Simulation summary

Li3Ag2B2 (R-3m) / r2SCAN+rVV10 / calculated bandgap energy 0.00 eV
Na2CdTe2 (Ibam) / r2SCAN+rVV10 / density ρ 4.48 g/cm^3 / E_coh per atom 2.58 eV/atom
Sr2AuO3 (C2/m) / r2SCAN with independent particles and r2SCAN's gap / electronic contribution to the relative permittivity at the independent-particle level 6.68 / spread of the absorption onset energy E_onset between polarisations 1.08 eV
BiAuO2 (Cmcm) / r2SCAN / net magnetic moment μ 0.00 μB per atom
NaN3 (P6_3/mmc) / r2SCAN+rVV10 / net magnetic moment μ 0.00 μB per atom
CoCuSi2 (Fm-3m) / r2SCAN+rVV10 / E_f 0.07 eV/atom
GaHf2SbTe2 (P-4m2) / r2SCAN+rVV10 / mean atomic volume 22.4 Å³/atom
Cd2Cl3 (C2/m) / PBEsol, on the structure from r2SCAN+rVV10, of the electrons alone / n (PBEsol) 1.996 / PBEsol birefringence 0.203
NiAgSn2 (P-3m1) / PBEsol / electrical resistivity at 300 K 8.9 micro-ohm cm
Pb2GeF8 (C2/m) / r2SCAN / calculated bandgap energy 5.13 eV
Tl2HgS2 (P21/c) / r2SCAN / mean atomic volume 29.8 Å³/atom
GeTe3I2 (P-3m1) / rev-vdW-DF2 / density ρ 5.60 g/cm^3 / energy relative to competing phases 48 meV atom⁻¹
KPb3SbTe5 (R3m) / r2SCAN+rVV10 / net magnetic moment μ 0.00 μB per atom
BaNi2Ge2 (I4/mmm) / r2SCAN+rVV10 / density ρ 6.66 g/cm^3 / energy relative to competing phases 30 meV atom⁻¹ / E_coh per atom 4.53 eV/atom / D(EF) 0.53 per eV per atom
Ba2HfS4 (I4/mmm) / HSE06 / mean atomic volume 27.5 Å³/atom
BaHf(BO3)2 (R-3) / r2SCAN+rVV10 / density ρ 5.61 g/cm^3 / energy relative to competing phases -14 meV atom⁻¹ / E_coh per atom 7.11 eV/atom